formula; space group; case; theory; remark; result
chalcopyrite zinc germanium diarsenide; -; wavelength: 940, thickness: 600, diameter: 5, bias: 1.2, gap: HSE06, bands: hse06, shift: 0.1; AMSET (on HSE06's bands); with an input set by hand; "electron mobility (μ_e) in the PD 10317.6 cm²/(V s); mobility μ_p of holes in the photodiode material 685.9 cm²/(V s)"
YInN2 (yttrium indium nitride); No. 62; -; AMSET (on r2SCAN's bands); -; "electron mobility (μ_e) in the PD 279.1 cm²/(V s); mobility μ_p of holes in the photodiode material 38.8 cm²/(V s)"
Hg2Cd3SeS4; No. 119; -; AMSET (on HSE06's bands); -; "electron mobility (μ_e) in the PD 336.0 cm²/(V s); mobility μ_p of holes in the photodiode material 11.5 cm²/(V s)"
KC2N3; P21/c; -; AMSET (on r2SCAN's bands); -; "electron mobility (μ_e) in the PD 0.1 cm²/(V s); mobility μ_p of holes in the photodiode material 0.1 cm²/(V s)"
Rb2HfS3; Pnma; -; AMSET (on r2SCAN's bands); -; "electron mobility (μ_e) in the PD 6.9 cm²/(V s); mobility μ_p of holes in the photodiode material 5.6 cm²/(V s)"
spinel Dy2MgS4; -; -; AMSET (on r2SCAN's bands); -; "electron mobility (μ_e) in the PD 44.6 cm²/(V s); mobility μ_p of holes in the photodiode material 9.2 cm²/(V s)"
Ag2ZnSiO4; Pc; wavelength: 450, thickness: 600, diameter: 10, bias: 0.5, gap: HSE06, bands: semilocal; AMSET (on r2SCAN's bands); -; "electron mobility (μ_e) in the PD 50.6 cm²/(V s); mobility μ_p of holes in the photodiode material 1.1 cm²/(V s)"
copper antimony ditelluride; No. 62; wavelength: 940, thickness: 800, diameter: 10, bias: 2.8, gap: HSE06, bands: hse06; AMSET (on HSE06's bands); -; "electron mobility (μ_e) in the PD 123.5 cm²/(V s); mobility μ_p of holes in the photodiode material 28.1 cm²/(V s)"
ordered Mg0.8Zn0.2O; No. 12; -; AMSET (on r2SCAN's bands); -; "electron mobility (μ_e) in the PD 176.8 cm²/(V s); mobility μ_p of holes in the photodiode material 15.9 cm²/(V s)"
AgMgGaTe3 (silver magnesium gallium telluride); No. 8; -; AMSET (on r2SCAN's bands); -; "electron mobility (μ_e) in the PD 398.0 cm²/(V s); mobility μ_p of holes in the photodiode material 67.5 cm²/(V s)"
Ba2CuO2Cl; R-3m; wavelength: 248, thickness: 2000, diameter: 80, bias: 5, gap: HSE06, bands: semilocal, electron mobility: 11, permittivity: 11; a device simulation on DFT inputs; with an input set by hand; electron mobility (μ_e) in the PD 11.0 cm²/(V s)
K2Hf2S5 (potassium hafnium sulfide); No. 15; -; AMSET (on HSE06's bands); -; "electron mobility (μ_e) in the PD 6.6 cm²/(V s); mobility μ_p of holes in the photodiode material 3.4 cm²/(V s)"
orthorhombic barium silicide; -; -; AMSET (on r2SCAN's bands); -; "electron mobility (μ_e) in the PD 34.1 cm²/(V s); mobility μ_p of holes in the photodiode material 32.8 cm²/(V s)"
As2P3Se9; No. 14; -; AMSET (on r2SCAN's bands); -; "electron mobility (μ_e) in the PD 2.4 cm²/(V s); mobility μ_p of holes in the photodiode material 2.3 cm²/(V s)"
CsSbSe2; No. 14; -; AMSET (on r2SCAN's bands); -; "electron mobility (μ_e) in the PD 14.9 cm²/(V s); mobility μ_p of holes in the photodiode material 3.0 cm²/(V s)"
Dy3AlS6; Cmc21; wavelength: 355, thickness: 2000, diameter: 80, bias: 5, gap: HSE06, bands: semilocal; AMSET (on r2SCAN's bands); -; "electron mobility (μ_e) in the PD 21.7 cm²/(V s); mobility μ_p of holes in the photodiode material 6.0 cm²/(V s)"
Na2CdGe2S6; No. 9; wavelength: 355, thickness: 2000, diameter: 80, bias: 5, gap: HSE06, bands: semilocal, hole mobility: 2; AMSET (on r2SCAN's bands); with an input set by hand; electron mobility (μ_e) in the PD 13.3 cm²/(V s)
TlScMo2O8 (thallium scandium molybdenum oxide); No. 164; -; AMSET (on r2SCAN's bands); -; "electron mobility (μ_e) in the PD 2.9 cm²/(V s); mobility μ_p of holes in the photodiode material 2.4 cm²/(V s)"
AgZn2AlTe4; I-42m; -; AMSET (on r2SCAN's bands); -; "electron mobility (μ_e) in the PD 604.5 cm²/(V s); mobility μ_p of holes in the photodiode material 72.2 cm²/(V s)"
Ca5Au2N4; P4/ncc; -; AMSET (on r2SCAN's bands); -; "electron mobility (μ_e) in the PD 15.8 cm²/(V s); mobility μ_p of holes in the photodiode material 2.7 cm²/(V s)"
lead uranate; No. 57; -; AMSET (on r2SCAN's bands); -; "electron mobility (μ_e) in the PD 0.3 cm²/(V s); mobility μ_p of holes in the photodiode material 9.4 cm²/(V s)"
Rb2PtC2 (rubidium platinum carbide); No. 164; -; AMSET (on r2SCAN's bands); -; "electron mobility (μ_e) in the PD 35.0 cm²/(V s); mobility μ_p of holes in the photodiode material 15.6 cm²/(V s)"
Pb2MgUO6 (lead magnesium uranium oxide); No. 14; -; AMSET (on r2SCAN's bands); -; "electron mobility (μ_e) in the PD 0.4 cm²/(V s); mobility μ_p of holes in the photodiode material 12.1 cm²/(V s)"
BiAsS3; No. 14; -; AMSET (on HSE06's bands); -; "electron mobility (μ_e) in the PD 38.5 cm²/(V s); mobility μ_p of holes in the photodiode material 13.6 cm²/(V s)"
chalcopyrite silver aluminum diselenide; No. 122; -; AMSET (on r2SCAN's bands); -; "electron mobility (μ_e) in the PD 312.4 cm²/(V s); mobility μ_p of holes in the photodiode material 15.3 cm²/(V s)"
SbAsSe3; No. 62; -; AMSET (on r2SCAN's bands); -; "electron mobility (μ_e) in the PD 191.9 cm²/(V s); mobility μ_p of holes in the photodiode material 39.5 cm²/(V s)"
Y3Si6N11; No. 100; -; AMSET (on r2SCAN's bands); -; "electron mobility (μ_e) in the PD 5.0 cm²/(V s); mobility μ_p of holes in the photodiode material 10.0 cm²/(V s)"
Na5ReO6; C2/m; -; AMSET (on r2SCAN's bands); -; "electron mobility (μ_e) in the PD 2.5 cm²/(V s); mobility μ_p of holes in the photodiode material 0.2 cm²/(V s)"
In5As3Se3; No. 25; -; AMSET (on r2SCAN's bands); -; "electron mobility (μ_e) in the PD 775.9 cm²/(V s); mobility μ_p of holes in the photodiode material 14.6 cm²/(V s)"
Li8GeO6; No. 185; -; AMSET (on r2SCAN's bands); -; "electron mobility (μ_e) in the PD 68.9 cm²/(V s); mobility μ_p of holes in the photodiode material 2.1 cm²/(V s)"
zinc-blende ZnSe; F-43m; -; AMSET (on r2SCAN's bands); -; "electron mobility (μ_e) in the PD 490.6 cm²/(V s); mobility μ_p of holes in the photodiode material 42.1 cm²/(V s)"
stibnite antimony(III) sulfide; No. 62; -; AMSET (on r2SCAN's bands); -; "electron mobility (μ_e) in the PD 30.7 cm²/(V s); mobility μ_p of holes in the photodiode material 10.7 cm²/(V s)"